Calculated properties

hybrid DFT (HSE06) run on Ra2LuBiO6 (C2/m), on the lattice of Ra2LaBiO6 finished: calculated band gap = 2.33 eV
DFT (r2SCAN) run on CsYSTe (R3m, rhombohedral) finished: lattice constant a = 4.293 Å, lattice constant c = 25.60 Å, density = 4.651 g/cm³, mean distance to the nearest neighbour = 3.071 Å